{"formula": "HfTiZnN", "sg": "Cmcm, #63", "xc": "r²SCAN", "N(E_F) including spin-orbit coupling [per eV per atom]": 0.45, "E_coh with spin-orbit coupling [eV atom⁻¹]": 5.41}
{"formula": "Mg2AgSn", "sg": "P4/mmm, #123", "xc": "r²SCAN", "N(E_F) including spin-orbit coupling [per eV per atom]": 0.33}
{"formula": "TaNb12Pd3", "sg": "Pmmm, #47", "xc": "r²SCAN", "N(E_F) including spin-orbit coupling [per eV per atom]": 1.05}
{"formula": "MnRh2Ir5", "sg": "I4/mmm, #139", "xc": "r²SCAN", "N(E_F) including spin-orbit coupling [per eV per atom]": 0.97, "E_coh with spin-orbit coupling [eV atom⁻¹]": 5.84}
{"formula": "Ta4NbW3", "sg": "Pmmm, #47", "xc": "r²SCAN", "N(E_F) including spin-orbit coupling [per eV per atom]": 0.89, "E_coh with spin-orbit coupling [eV atom⁻¹]": 7.47}
{"formula": "Sc3Ir7B2", "sg": "Cmmm, #65", "xc": "r²SCAN", "N(E_F) including spin-orbit coupling [per eV per atom]": 0.48, "E_coh with spin-orbit coupling [eV atom⁻¹]": 6.50}
{"formula": "Y3Zr2TaN6", "sg": "C2/m, #12", "xc": "r²SCAN", "N(E_F) including spin-orbit coupling [per eV per atom]": 0.27, "E_coh with spin-orbit coupling [eV atom⁻¹]": 6.80}
{"formula": "Ca2In3Sn3", "sg": "Pmmm, #47", "xc": "r²SCAN", "N(E_F) including spin-orbit coupling [per eV per atom]": 0.47}
{"formula": "Y2CuAu4Ga3", "sg": "P-4m2, #115", "xc": "r²SCAN", "N(E_F) including spin-orbit coupling [per eV per atom]": 0.52}
{"formula": "Ti2Pd9Te", "sg": "P4/mmm, #123", "xc": "r²SCAN", "N(E_F) including spin-orbit coupling [per eV per atom]": 0.51}
{"formula": "PdPt5Cu6", "sg": "P2/m, #10", "xc": "r²SCAN", "N(E_F) including spin-orbit coupling [per eV per atom]": 0.72}
{"formula": "Sc4IrAg3", "sg": "P4/mmm", "xc": "r²SCAN", "N(E_F) including spin-orbit coupling [per eV per atom]": 0.74}